Simulation summary

Calculations on a neutral C self-interstitial (Cᵢ) in tetragonal Hf₄ZrCN₄ (I4mm) (supercell of 50 atoms) with DFT (PBEsol) yield a D(E) averaged from about 0.4 eV below to about 0.4 eV above E_F of 0.257 states/eV per atom. Calculations on a (110)-cut slab of VPd₂Cu (ca. 8 Å thick) with r2SCAN meta-GGA yield an E_vac − E_F of 4.61 eV. Calculations on monoclinic NaLiMn₃Te₄ (Cm) with HSE06 hybrid DFT yield a max. atomic spin moment m_s of 4.496 μ_B. Calculations on a (100)-oriented surface of tetragonal HfCu₂Si₂ (I4/mmm) (slab thickness = 3.7 Å) with DFT-LDA yield a D(E) averaged from about 0.2 eV below to about 0.2 eV above E_F of 0.717 states/eV per atom. Calculations on a (100)-oriented surface of tetragonal CaZn₂Si₂ (I4/mmm) (slab thickness = 4.2 Å) with r2SCAN+D3(BJ)-ATM yield an E_vac − E_F of 3.57 eV. Calculations on hexagonal ordered Sn₀.₅Si₀.₅O₂ (P6₃) with DFT (PBEsol) yield a volume of 19.2 Å^3/atom. With HSE06+D3(BJ), we obtain for trigonal Hf₃SnS₄Se₄ (P3m1) a calculated widest band gap in the vicinity of the Fermi level of 1.314 eV and a calculated ε(lowest unoccupied) − ε(highest occupied) of 1.314 eV. With DFT (PBEsol), we obtain for Ag incorporated on the Ru sublattice (Ag_Ru) (next to 8 Al, 1 Ni and 5 Ru) in tetragonal TaRu₃Ni₃Al₅ (P4mm) (site fraction 1/12) a lattice constant a of 2.993 angstrom, a lattice constant c of 17.43 angstrom, a mean dopant-site bond length (CN = 14) of 2.784 angstrom and a change in average atomic volume of 0.396 %.